First-principles data

With PET-OMat-S (machine-learned potential), we obtain for Hf1 O4 Sn1 in Cmmm (-0.8% biaxial strain in the (100) plane) a strain energy of 2.589 meV/atom and an average in-plane stress (tensile positive) of -4.158 GPa.
Calculations on AlGaB4N6 in Pm (-3% biaxial strain in the (001) plane) with GGA-PBEsol yield a strain energy of 30.36 meV/atom and an average in-plane stress (tensile positive) of -22.56 GPa.
With MACE-MPA-0 (machine-learned potential), we obtain for rock-salt InN in Fm-3m (+1.5% biaxial strain in the (001) plane, other dimensions held) a strain energy of 6.581 meV/atom and an average in-plane stress (tensile positive) of 5.164 GPa.
With rSCAN, we obtain for RbCl in Pm-3m (+1.2% biaxial strain in the (110) plane) a strain energy of 0.683 meV/atom and an average in-plane stress (tensile positive) of 0.451 GPa.
Calculations on ordered Hg0.5Zn0.5Te in P3m1 (+0.5% uniaxial strain along [0001]) with LDA yield a strain energy of 0.137 meV/atom and a σ (uniaxial, tension positive) of 0.383 GPa.
Calculations on Sc4InN5 in R-3m (+0.75% biaxial strain in the (0001) plane) with PET-OMAD-S (machine-learned potential) yield a strain energy of 1.823 meV/atom and an average in-plane stress (tensile positive) of 3.371 GPa.
Calculations on TaNbO5 in P2/m (-2.25% uniaxial strain along [010]) with SevenNet-l3i5 (machine-learned potential) yield a strain energy of 2.598 meV/atom and a σ (uniaxial, tension positive) of -2.250 GPa.
Calculations on B20 RuGe in P2_13 (+0.75% biaxial strain in the (001) plane) with MACE-MPA-0+D3(BJ) (machine-learned potential) yield a strain energy of 1.364 meV/atom and an average in-plane stress (tensile positive) of 2.025 GPa.